Calculated properties

compound & space group & theory & remark & magnetization M [μB per atom] \\
\hline
dinickel silicide & P-62m & r2SCAN & - & 0.0 \\
Pb2BiTe2Se2 & C2/m & r2SCAN+rVV10 & - & 0.0 \\
MgZr5Ru6 & P-3m1 & r2SCAN & - & 0.0 \\
LaTc2Si2 & Imma & r2SCAN & - & 0.0 \\
RbZn(SO4)Cl & P21/c & r2SCAN & - & 0.0 \\
La3ScO & Pm-3m & r2SCAN+rVV10 & - & 0.0 \\
La2Pt4Cu3 & Cmce & r2SCAN & - & 0.0 \\
GdTiTaO6 & P312 & r2SCAN+U & the magnetic order is undecided & 0.8 \\
AgCd2GaTe4 & Cm & r2SCAN+rVV10 & - & 0.0 \\
HfBi & Cmcm & r2SCAN & - & 0.0 \\
orthorhombic hydrogen chloride & - & rev-vdW-DF2 & - & 0.0 \\
La3NbO7 & Cmcm & HSE06 & - & 0.0 \\
rubidium lithium molybdate & Cc & r2SCAN+rVV10 & - & 0.0 \\
ZrRhCu2 & I4/mmm & r2SCAN+rVV10 & - & 0.0 \\
Ba2TaO4 & I4/mmm & r2SCAN & - & 0.0 \\
tephroite (manganese orthosilicate) & - & r2SCAN & - & 0.0 \\
FeCo7 & Fm-3m & revTPSS & - & 1.8 \\
Zr4NiCu & I422 & r2SCAN & - & 0.0 \\
ZnGa10O16 & R3m & r2SCAN & - & 0.0 \\
K2In2SnO6 & C2/m & r2SCAN & - & 0.0 \\
AlTa2O6 & P21/c & r2SCANh & - & 0.0 \\
BaSnSi3O9 & P-6c2 & r2SCANh & - & 0.0 \\
Ca2Fe7O11 & C2/m & r2SCAN+U & - & 0.0 \\
LiSnI3 & R-3 & HSE06 & - & 0.0 \\
In3S2 & R-3m & r2SCAN+rVV10 & - & 0.0 \\
Zr2RhCu & Fm-3m & r2SCAN+rVV10 & - & 0.0 \\
Y2GeTe4 & C2/m & r2SCAN+rVV10 & - & 0.0 \\
Gd7Ni2Te2 & Imm2 & r2SCAN & the magnetic order is undecided & 5.0 \\
Sc7In3N2 & Cmmm & r2SCAN & - & 0.0 \\
Mg2ZnTe3 & Cc & r2SCANh & - & 0.0 \\
tristrontium tungstate & P21/c & r2SCANh & - & 0.0 \\
MgGaF5 & C2221 & r2SCAN0 & - & 0.0 \\